Computed values

* Pt(001) in contact with AlF₃(011̄2): r²SCAN+rVV10 (remark: this method failed a lab check: a work of adhesion's change between two substrates) ideal work of separation (W_sep) 0.350 J/m^2, interfacial work of adhesion (bounded above by 2γ of the metal) 0.352 J/m^2, wetting angle 149 deg
* Im-3m Li(110) on C2/m NbTe2(20-1): r²SCAN+rVV10 separation work 1.39 J/m^2, shortest interatomic distance across the interface 2.60 Å, interfacial contact potential -1.75 eV
* Cmcm FeAl6(100) on Fm-3m Cu(110): r²SCAN+rVV10 separation work 3.43 J/m^2, shortest interatomic distance across the interface 2.36 Å, interfacial contact potential -0.556 eV
* PdSi(111)/Ag₂F(011̄1) interface: r²SCAN+rVV10 separation work 1.83 J/m^2, shortest interatomic distance across the interface 1.68 Å, interfacial contact potential 0.159 eV